First-principles data

When an O atom (bonded to 3 In and 1 Zn; to 4 In and 1 Zn without the defect; 3.42 Å from the defect) at interstitial H (charge -1; as a hydroxyl; nearest metals Zn at 2.4 Å, Zn at 2.5 Å, In at 2.7 Å, In at 2.8 Å and Ga at 3.2 Å) in InGaZnO4 quenched into the amorphous state at 270 K ps⁻¹ is calculated with LAK on r²SCAN geometries (remark: such values missed their lab check; a learned potential made the glass; metals trap two of the electrons, and in HSE06 such forms are almost never as stable as charge +1), the quadrupole coupling C_Q of ¹⁷O is 3.95 MHz.